Formula & Symmetry & System & Method & max. PKA displacement (E$_{PKA}$ = 24.8 eV) [Å] & max. PKA displacement (E$_{PKA}$ = 29.7 eV) [Å] & max. PKA displacement (E$_{PKA}$ = 35.7 eV) [Å] & max. PKA displacement (E$_{PKA}$ = 42.8 eV) [Å] & max. PKA displacement (E$_{PKA}$ = 51.4 eV) [Å] & max. PKA displacement (E$_{PKA}$ = 56.3 eV) [Å] \\
\hline
BN & F-43m & recoiling B atom, bonded to 4 N, 184-atom cell at 0 K, kicked about 3° off [-1-1-1], 68° from pointing at a bonded neighbour, on a line that passes 0.2 Å from the N atom 4.7 Å ahead & r²SCAN molecular dynamics & 3.44 & 3.58 & 3.70 & 3.79 & 3.87 & 3.91 \\